First-principles data

* ZrNbSi4 in Amm2: BLYP electronic density of states near the Fermi level (within about 0.2 eV) 0.441 states/eV per atom